| formula | symmetry | method | result |
|---|---|---|---|
| Cs₁₅AgCa₁₆I₁₆Br₃₂ | Cm, #8 | r²SCAN0 | formation energy from the elements -2.15 eV/atom |
| MgPdTeO6 | P321 | r2SCAN | net spin moment 0.00 μB/atom |